DFT results

formula & space group & system & functional & remark & formation energy with Fermi level in mid gap [eV] \\
\hline
Ta3NaO8 & #72 & Mg-for-Na substitution, under the most favorable growth conditions for the defect & r²SCAN with HSE06 band edges & - & -0.46 \\
CuYBaTe2Se & #63 & vacancy on the Te sublattice, under the most favorable growth conditions for the defect & r²SCAN+rVV10 with HSE06 band edges & further charges may be stable & 2.85 \\